Compound	Theory	Remark	Thermochemical threshold energy at 0 K [eV]
gas-phase dissociative ionization e⁻ + AlCl2(OSiMe3) → AlCl2⁺ + OSiMe3 + 2 e⁻	CCSD(T)//ωB97X-D3(BJ)	not checked against measurements	13.66